Calculated properties

Formula & System & Functional & Remark & Result \\
\hline
unpassivated TiN(100) surface & reaction Ti(OiPr)4 → Ti(OiPr)3* + OiPr* (dissociative adsorption), 1.16 nm² surface cell & RPBE//r²SCAN+rVV10 & r2SCAN+rVV10 missed its lab check on barriers; a structure isn't fully relaxed; crowded by its periodic images & forward reaction barrier from the adsorbed state 1.56 eV; E$_{TS}$ relative to separated reactants 1.59 eV; reverse reaction barrier 0.42 eV; overall reaction barrier, maximum energy rise from any state to a subsequent state 1.59 eV \\
bare (110) surface of rutile SnO$_2$ & ligand transfer O* + COF2 → O-COF* + F*, which hands F to a top Sn atom (originally bonded to 5 O), 1.29 nm² surface cell & r²SCAN+rVV10 & not checked against measurements; a barrierless path may exist; a higher saddle may lie on the way; sensitive to the slab's thickness; the saddle covers only a later part of the step & intrinsic barrier from the adsorbed state 0.79 eV; transition state energy with respect to the separated reactants -0.95 eV \\
β-Si3N4(0001) with 6.0 NH2 and 6.0 NH per nm² & reaction N-H* + N-Mg(C5H5)* → (N)2Mg* + CpH (later ligand exchange; following N-H* + MgCp2 → N-Mg(C5H5)* + CpH; the grafted Mg is bonded to one N and two NH2 of the surface), 1.50 nm² cell & r²SCAN+rVV10 & this method missed its lab check on barriers & E$_a$ 1.52 eV; E$_a$,rev (from adsorbed products) 0.26 eV; effective barrier with desorption included (largest climb from any state to a later one along the reaction path) 1.90 eV \\
hydroxylated α-Al$_2$O$_3$(0001) (15.3 bridging OH nm⁻²) & reaction O-H* + Pt(acac)2 → O-Pt(acac)* + Hacac (first ligand exchange), 1.37 nm² supercell & RPBE//r²SCAN+rVV10 & r2SCAN+rVV10 missed its lab check on barriers & barrier height ΔE‡ referenced to the adsorbed reactant state 1.81 eV; TS energy relative to isolated reactants 2.56 eV; E$_b$,rev from an intermediate state 0.71 eV; effective barrier with desorption included (largest climb from any state to a later one along the reaction path) 2.56 eV \\
F/Si(110) at a coverage of one F on every top-layer Si atom & etch step F2(g) → F (on the site's neighbour Si) + F (on the site's own Si), with the surface's Si-Si parted (the first reaction of F2 near the Si-Si back bond of (*Si)(*SiF)2SiF), 1.25 nm² surface cell & HSE06-D3(BJ)//r²SCAN+rVV10 & r2SCAN+rVV10 missed its lab check on barriers; another bond may react more easily & ΔE‡ relative to the adsorbed reactants 0.32 eV; TS energy relative to isolated reactants 0.29 eV; activation energy of the reverse reaction 6.95 eV; effective barrier (largest energy rise from an earlier to a later state along the pathway) 0.32 eV \\
Ge(100)-(2×1), with one OH and one H on each dimer, and every OH on the same side of the row & reaction O-H* + SiH2Cl2 → O-SiH2Cl* + HCl (first ligand exchange), 1.28 nm² cell & rev-vdW-DF2//r²SCAN+rVV10 & r2SCAN+rVV10 missed its lab check on barriers & forward reaction barrier from the adsorbed state 0.24 eV; E$_{TS}$ relative to separated reactants -0.27 eV; activation energy of the reverse reaction starting from the adsorbed products 0.46 eV; overall reaction barrier, maximum energy rise from any state to a subsequent state, including product desorption 0.42 eV \\
(101) face of α-cristobalite (SiO$_2$) bearing 4.9 single silanols (≡Si–OH) per square nanometre & reaction La-O-H* + Sn(NMe2)4 → La-O-Sn(NMe2)3* + HNMe2 (next cycle's ligand exchange; following O-H* + LaCp3 → O-La(C5H5)2* + CpH and then O-La(C5H5)2* + H2O → O-La(C5H5)(OH)* + CpH and then O-La(C5H5)(OH)* + H2O → O-La(OH)2* + CpH; the grafted La is bonded to two O and two OH of the surface), 1.63 nm² supercell & RPBE//r²SCAN+rVV10 & r2SCAN+rVV10 missed its lab check on barriers; the reference surface relaxed to a lower form; the starting fragment isn't quite the equation's & barrier height ΔE‡ referenced to the adsorbed reactant state -0.11 eV; TS energy relative to isolated reactants 0.08 eV; E$_a$,rev (from adsorbed products) 0.20 eV; effective barrier with desorption included (largest climb from any state to a later one along the reaction path) 0.19 eV \\
(2×1) phase of H-covered Ge(001) & reaction Si2H6(g) + H* → SiH3* + SiH4(g) (exchange with a surface group; the molecule's Si atom gives one of its own H atoms to the leaving group, and takes the surface's) at a surface Sn atom next to Ge, 2.56 nm² surface cell & HSE06-D3(BJ)//r²SCAN+rVV10 & not checked against measurements & forward reaction barrier from the adsorbed state 1.91 eV; E$_{TS}$ relative to separated reactants 1.37 eV; activation energy of the reverse reaction starting from the adsorbed products 2.17 eV; overall reaction barrier, maximum energy rise from any state to a subsequent state, including product desorption 1.91 eV \\
H-covered Si(001)-(2×1) with rebonded SB step edges, apart from the reacting sites & reaction Cl* + H* → HCl(g) (recombinative desorption) at the two atoms of the upper terrace's last dimer (Ge-Cl and Ge-H), 4.73 nm² surface cell & HSE06-D3(BJ)//r²SCAN+rVV10 with a CCSD(T) cluster correction & r2SCAN+rVV10 missed its lab check on barriers; no saddle was found & activation energy E$_a$ 2.08 eV \\
HfF$_4$(100) & ligand transfer F* + HI → I* + HF, which hands I to a top Hf atom (originally bonded to 6 F), 1.52 nm² surface cell & RPBE//r²SCAN+rVV10 & r2SCAN+rVV10 missed its lab check on barriers; a lower path may exist & intrinsic barrier from the adsorbed state 0.45 eV; transition state energy with respect to the separated reactants 0.68 eV; E$_a$,rev (from the adsorbed products) 0.07 eV; overall activation energy with desorption included, taken as the largest climb from any state to a later one 0.68 eV \\
bare monoclinic ZrO2(-111) & reaction TiCl3* → TiCl2* + Cl* (further dissociation; following TiCl4 → TiCl3* + Cl*; the grafted Ti is bonded to two O of the surface), 1.33 nm² cell & rev-vdW-DF2//r²SCAN+rVV10 & not checked against measurements & activation energy E$_a$ 0.07 eV; reverse reaction barrier 0.16 eV \\
bare (11$\bar{2}$0) face of AlN & reaction AlCl3(g) → AlCl2* + Cl* (dissociative adsorption; AlCl2 goes to the N atom and Cl to the Al atom) at two bonded surface atoms (bare Al and bare N), 1.07 nm² supercell & HSE06-D3(BJ)//r²SCAN+rVV10 & r2SCAN+rVV10 missed its lab check on barriers & barrier height ΔE‡ referenced to the adsorbed reactant state 2.98 eV; TS energy relative to isolated reactants -1.12 eV; E$_b$,rev from an intermediate state 2.92 eV \\
unpassivated GaAs(110) surface & reaction Ti(NMe2)4 → Ti(NMe2)3* + NMe2* (dissociative adsorption), 1.35 nm² surface cell & rev-vdW-DF2//r²SCAN+rVV10 & r2SCAN+rVV10 missed its lab check on barriers; a higher saddle may lie on the way; the saddle covers only a later part of the step; the saddle may be that of another motion & forward reaction barrier from the adsorbed state 0.52 eV; E$_{TS}$ relative to separated reactants -0.53 eV; overall reaction barrier, maximum energy rise from any state to a subsequent state 0.52 eV \\
otherwise clean InN(10$\bar{1}$0) surface & reaction SiH3* → SiH2* + H* (decomposition of an adsorbed fragment; the group's H moves to a surface N atom that is two bonds from its site, and its Si atom bonds to a surface In atom that is three or more bonds from its site) at two bonded surface atoms (In-H and N-SiH3), 1.61 nm² surface cell & HSE06-D3(BJ)//r²SCAN+rVV10 & r2SCAN+rVV10 missed its lab check on barriers & activation energy E$_a$ 1.23 eV \\
otherwise H-covered C(001)-2×1 (diamond) & reaction C2H4(g) → C2H4* (addition to dangling bonds; one C atom bonds to each site) at the two atoms of one dimer (bare C and bare C), 1.01 nm² surface cell & RPBE//r²SCAN+rVV10 & r2SCAN+rVV10 missed its lab check on barriers & forward reaction barrier from the adsorbed state 2.11 eV; E$_{TS}$ relative to separated reactants 2.21 eV; reverse reaction barrier 4.36 eV; overall reaction barrier, maximum energy rise from any state to a subsequent state 2.21 eV \\
otherwise clean InSb(110) surface & reaction H* + H* → H2(g) (recombinative desorption) at two bonded surface atoms (In-H and Sb-H), 1.80 nm² surface cell & rev-vdW-DF2//r²SCAN+rVV10 & r2SCAN+rVV10 missed its lab check on barriers & activation energy E$_a$ 1.02 eV; activation energy of the reverse reaction starting from the adsorbed products 1.51 eV \\